Computed values

[HSE06] Ag2GeTe3 (100) surface (Imm2), 8.9 Å thin film: IP = 5.38 eV
[PBEsol] HgCd4S2Se3 (11-20) surface (R3m), 4.2 Å thin film: IP = 5.70 eV
[r2SCAN] Ca2VO4 (Pbam), (010) surface, 13.7 Å film: IP = 2.88 eV
[r2SCAN] Sr3Ga2O6 (I4/mmm), (101) surface, 11.3 Å film: IP = 4.97 eV
[mBEEF] Hg2STe (110) surface (I-42d), 4.4 Å thin film: IP = 5.61 eV
[PBEsol] Hg2AgBSe4 (100) surface (I-4), 14.4 Å thin film: IP = 5.43 eV
[r2SCAN+rVV10] CoNaF3 (100) surface (Pnma), 11.2 Å thin film (remark: not the ground state): IP = 5.27 eV
[LDA] TiHf2Se6 (P-31m), two-dimensional structure, 1-layer slab: IP = 5.52 eV
[HSE06] Ca3FeN3 (Cmcm), (110) surface, 12.8 Å film: IP = 2.72 eV
[r2SCAN] In4Se3S, neutral Se vacancy (site 3 of 6) in a sheet, 32-atom cell (remark: doubtful): IP = 5.74 eV
[WC] GeAs2 (germanium diarsenide), neutral arsenic monovacancy (VAs) (site 4 of 4) in a sheet, 48-atom host supercell: IP = 5.06 eV
[HSE06] InBa2O3F (100) surface (P4/nmm), 4.2 Å thin film: IP = 5.42 eV